DFT (r2SCAN) gives Ga2Mg4Nd [Cmmm, orthorhombic] a mass density of 4.06 g/cm³, an energy above the convex hull of competing phases of 10 meV per atom and a N(EF) of 0.40 per eV per atom.
HSE06 with spin-orbit coupling predicts that BiIn7K2 [P4mm, tetragonal] has a HSE06 band gap reduction due to spin-orbit coupling of 0.00 eV.